crystal, system, theory, minimum Pt-Pt interatomic distance in the cluster [angstrom], d_min to surface Ti [angstrom], cluster net charge from Bader analysis [e], Hirshfeld net spin population N↑ − N↓ of the cluster [Bohr magnetons], adhesion energy relative to the free cluster frozen in its supported geometry (positive = bound) [eV]
a 5-atom Pt cluster on bare TiN(100), lowest flat-lying form, r2SCAN+rVV10, 2.58, 2.42, -2.47, 0.0, 11.10